DFT results

gaseous Ru(NH2)(hfac)(CO)2⁻, doublet, anion of: amidodicarbonyl(hexafluoroacetylacetonato)ruthenium by ωB97X-D3(BJ) -> minimum C-Ru-N angle 93 degrees, maximum C–Ru–N valence angle 166 degrees, minimum C-Ru-O angle 92 degrees, maximum C–Ru–O valence angle 176 degrees, minimum N-Ru-O angle 84 degrees, maximum N–Ru–O valence angle 95 degrees